At the r2SCAN meta-GGA level, orthorhombic W₂O₁₁P₂ (Pnma) shows a static dielectric constant κ of 11.6.
According to HSE06 + SOC, electrons in MgCdZn2S4 (I-42m) has a Seebeck coefficient at room temperature and a carrier concentration of 1e+18 cm⁻³ of -298 uV/K, a Seebeck coefficient at room temperature and a carrier concentration of 1e+19 cm⁻³ of -124 uV/K and a Seebeck coefficient at room temperature and a carrier concentration of 1e+20 cm⁻³ of -33 uV/K.